Calculated properties

When Ba2CaTi3F18 (Immm, no. 71) is calculated with PET-MAD-S 1.6 (machine-learned potential), the formation energy is -3.9 eV per atom.
When Sc2SbSe (Pmmn, no. 59) is calculated with GGA-PBEsol, the formation energy is -1.3 eV per atom.
We ran LDA on ordered GeSe0.5Te0.5 (P2_1/m, no. 11) (remark: doubtful: it includes the strain energy of another functional's geometry) and found that its formation energy is -0.1 eV per atom.
When barium iridium trioxide (P6_3mc, no. 186) is calculated with GGA-PBEsol, the formation energy is -1.7 eV per atom.
We ran HSE on Sr3Pt4Zn4 (I-43m, no. 217) and found that its formation energy is -0.7 eV per atom.
We ran PET-OMat-S+D3(BJ) (machine-learned potential) on CuAgZnBr4 (P222, no. 16) and found that its formation energy is -0.7 eV per atom.
When TiMoSn (I4/mmm) is calculated with SCAN+rVV10 (remark: doubtful: it includes the strain energy of another functional's geometry), the formation energy is -0.2 eV per atom.
We ran N12 on Sc6Cd5Si (Cmmm, no. 65) (remark: doubtful: it includes the strain energy of another functional's geometry) and found that its formation energy is -0.3 eV per atom.